## As2 Mg2 Zn1 (Ibam, orthorhombic)
r2SCAN with spin–orbit coupling results
spin splitting of the valence band: 0.00 meV
valence-band spin-splitting coefficient α: 0.00 eV Å
SOC-induced conduction-band spin splitting: 0.00 meV
conduction-band spin-splitting coefficient α: 0.00 eV Å

## C18H28N2Si2 (P-1, triclinic)
r2SCAN with spin–orbit coupling results
spin splitting of the valence band: 0.00 meV
valence-band spin-splitting coefficient α: 0.00 eV Å
SOC-induced conduction-band spin splitting: 0.00 meV
conduction-band spin-splitting coefficient α: 0.00 eV Å

## C5H6Br2N2O2 (Pnma, orthorhombic)
r2SCAN with spin–orbit coupling results
spin splitting of the valence band: 0.00 meV
valence-band spin-splitting coefficient α: 0.00 eV Å
SOC-induced conduction-band spin splitting: 0.00 meV
conduction-band spin-splitting coefficient α: 0.00 eV Å

## Ag1 K2 O1 Rb1 (P4/mmm, tetragonal)
r2SCAN with spin–orbit coupling results
spin splitting of the valence band: 0.00 meV
valence-band spin-splitting coefficient α: 0.00 eV Å
SOC-induced conduction-band spin splitting: 0.00 meV
conduction-band spin-splitting coefficient α: 0.00 eV Å

## Bi1 F3 N1 (C2/c, monoclinic)
r2SCAN with spin–orbit coupling results
spin splitting of the valence band: 0.00 meV
valence-band spin-splitting coefficient α: 0.00 eV Å
SOC-induced conduction-band spin splitting: 0.00 meV
conduction-band spin-splitting coefficient α: 0.00 eV Å

## Li2 Na1 O6 Rh3 (C2/m, monoclinic)
r2SCAN with spin–orbit coupling results
spin splitting of the valence band: 0.00 meV
valence-band spin-splitting coefficient α: 0.00 eV Å
SOC-induced conduction-band spin splitting: 0.00 meV
conduction-band spin-splitting coefficient α: 0.00 eV Å

## InGaS2 (I4/mcm)
r2SCAN with spin–orbit coupling results
spin splitting of the valence band: 0.00 meV
valence-band spin-splitting coefficient α: 0.00 eV Å
SOC-induced conduction-band spin splitting: 0.00 meV
conduction-band spin-splitting coefficient α: 0.00 eV Å

## C11H14N2O2 (C2/c, monoclinic)
r2SCAN with spin–orbit coupling results
spin splitting of the valence band: 0.00 meV
valence-band spin-splitting coefficient α: 0.00 eV Å
SOC-induced conduction-band spin splitting: 0.00 meV
conduction-band spin-splitting coefficient α: 0.00 eV Å

## Ba1 Ca3 S4 (P4/mmm, tetragonal)
r2SCAN with spin–orbit coupling results
spin splitting of the valence band: 0.00 meV
valence-band spin-splitting coefficient α: 0.00 eV Å
SOC-induced conduction-band spin splitting: 0.00 meV
conduction-band spin-splitting coefficient α: 0.00 eV Å

## C15H11NS (Cmc21)
r2SCAN with spin–orbit coupling results
spin splitting of the valence band: 0.00 meV
SOC-induced conduction-band spin splitting: 0.00 meV

## Al5 K1 S8 (C2/m, monoclinic)
r2SCAN with spin–orbit coupling results
spin splitting of the valence band: 0.00 meV
valence-band spin-splitting coefficient α: 0.00 eV Å
SOC-induced conduction-band spin splitting: 0.00 meV
conduction-band spin-splitting coefficient α: 0.00 eV Å

## PSe (C2/m)
r2SCAN with spin–orbit coupling results
spin splitting of the valence band: 0.00 meV
valence-band spin-splitting coefficient α: 0.00 eV Å
SOC-induced conduction-band spin splitting: 0.00 meV
conduction-band spin-splitting coefficient α: 0.00 eV Å

## La2YIn3Te6 (C2/m)
r2SCAN with spin–orbit coupling results
spin splitting of the valence band: 0.00 meV
valence-band spin-splitting coefficient α: 0.00 eV Å
SOC-induced conduction-band spin splitting: 0.00 meV
conduction-band spin-splitting coefficient α: 0.00 eV Å

## BBO (Imma, orthorhombic)
r2SCAN with spin–orbit coupling results
spin splitting of the valence band: 0.00 meV
valence-band spin-splitting coefficient α: 0.00 eV Å
SOC-induced conduction-band spin splitting: 0.00 meV
conduction-band spin-splitting coefficient α: 0.00 eV Å

## La2TiO5 (Pnma)
r2SCAN with spin–orbit coupling results
spin splitting of the valence band: 0.00 meV
valence-band spin-splitting coefficient α: 0.00 eV Å
SOC-induced conduction-band spin splitting: 0.00 meV
conduction-band spin-splitting coefficient α: 0.00 eV Å

## GaHfF5 (C2/c)
r2SCAN with spin–orbit coupling results
spin splitting of the valence band: 0.00 meV
valence-band spin-splitting coefficient α: 0.00 eV Å
conduction-band spin-orbit splitting Δ_SO: 0.22 eV
SOC-induced conduction-band spin splitting: 0.00 meV
conduction-band spin-splitting coefficient α: 0.00 eV Å

## C30H22Br8Cd2N4O12 (P-1, triclinic)
r2SCAN with spin–orbit coupling results
spin splitting of the valence band: 0.00 meV
valence-band spin-splitting coefficient α: 0.00 eV Å
SOC-induced conduction-band spin splitting: 0.00 meV
conduction-band spin-splitting coefficient α: 0.00 eV Å

## C6H14Mo2N2O8S4Zn (P21)
r2SCAN with spin–orbit coupling results
spin splitting of the valence band: 3 meV
SOC-induced conduction-band spin splitting: 22 meV
conduction-band spin-splitting coefficient α: 0.13 eV Å

## F6 In2 Ti1 (C2/m, monoclinic)
r2SCAN with spin–orbit coupling results
spin splitting of the valence band: 0.00 meV
valence-band spin-splitting coefficient α: 0.00 eV Å
SOC-induced conduction-band spin splitting: 0.00 meV
conduction-band spin-splitting coefficient α: 0.00 eV Å

## Rb2ThRe2N6 (C2/m)
r2SCAN with spin–orbit coupling results
spin splitting of the valence band: 0.00 meV
valence-band spin-splitting coefficient α: 0.00 eV Å
SOC-induced conduction-band spin splitting: 0.00 meV
conduction-band spin-splitting coefficient α: 0.00 eV Å

## Cu2 Na3 P2 Rb1 (Pm, monoclinic)
r2SCAN with spin–orbit coupling results
spin splitting of the valence band: 0.00 meV
valence-band spin-splitting coefficient α: 0.11 eV Å
SOC-induced conduction-band spin splitting: 0.00 meV
conduction-band spin-splitting coefficient α: 0.14 eV Å

## ZnC4N4H2S6 (Pbcn)
r2SCAN with spin–orbit coupling results
spin splitting of the valence band: 0.00 meV
valence-band spin-splitting coefficient α: 0.00 eV Å
SOC-induced conduction-band spin splitting: 0.00 meV
conduction-band spin-splitting coefficient α: 0.00 eV Å

## Cu1 Ga2 Li1 S4 (I-4, tetragonal)
r2SCAN with spin–orbit coupling results
spin splitting of the valence band: 0.00 meV
SOC-induced conduction-band spin splitting: 0.00 meV

## Cs1 Li1 P2 Si1 (C2/m, monoclinic)
r2SCAN with spin–orbit coupling results
spin splitting of the valence band: 0.00 meV
valence-band spin-splitting coefficient α: 0.00 eV Å
SOC-induced conduction-band spin splitting: 0.00 meV
conduction-band spin-splitting coefficient α: 0.00 eV Å

## As2 Nb1 O8 Tl1 (P-3m1, trigonal)
r2SCAN with spin–orbit coupling results
spin splitting of the valence band: 0.00 meV
valence-band spin-splitting coefficient α: 0.00 eV Å
SOC-induced conduction-band spin splitting: 0.00 meV
conduction-band spin-splitting coefficient α: 0.00 eV Å

## Ba2 In1 S6 Ta1 (P21/c, monoclinic)
r2SCAN with spin–orbit coupling results
spin splitting of the valence band: 0.00 meV
valence-band spin-splitting coefficient α: 0.00 eV Å
SOC-induced conduction-band spin splitting: 0.00 meV
conduction-band spin-splitting coefficient α: 0.00 eV Å

## MgC2O4·2H2O (Fddd)
r2SCAN with spin–orbit coupling results
spin splitting of the valence band: 0.00 meV
valence-band spin-splitting coefficient α: 0.00 eV Å
SOC-induced conduction-band spin splitting: 0.00 meV
conduction-band spin-splitting coefficient α: 0.00 eV Å

## K1 P1 Pd1 Se4 (I4/mcm, tetragonal)
r2SCAN with spin–orbit coupling results
spin splitting of the valence band: 0.00 meV
valence-band spin-splitting coefficient α: 0.00 eV Å
SOC-induced conduction-band spin splitting: 0.00 meV
conduction-band spin-splitting coefficient α: 0.00 eV Å

## Be1 Li2 S4 Si1 (I-4, tetragonal)
r2SCAN with spin–orbit coupling results
spin splitting of the valence band: 0.00 meV
valence-band spin-splitting coefficient α: 0.05 eV Å
SOC-induced conduction-band spin splitting: 0.00 meV

## Bi2ZnTiO6 (P4mm)
r2SCAN with spin–orbit coupling results
spin splitting of the valence band: 0.00 meV
SOC-induced conduction-band spin splitting: 20 meV
conduction-band spin-splitting coefficient α: 0.39 eV Å

## K2 O6 Sb2 Th1 (P-3m1, trigonal)
r2SCAN with spin–orbit coupling results
spin splitting of the valence band: 0.00 meV
valence-band spin-splitting coefficient α: 0.00 eV Å
SOC-induced conduction-band spin splitting: 0.00 meV
conduction-band spin-splitting coefficient α: 0.00 eV Å

## Cs2 H6 Pt1 (Fm-3m, cubic)
r2SCAN with spin–orbit coupling results
spin splitting of the valence band: 0.00 meV
valence-band spin-splitting coefficient α: 0.00 eV Å
SOC-induced conduction-band spin splitting: 0.00 meV
conduction-band spin-splitting coefficient α: 0.00 eV Å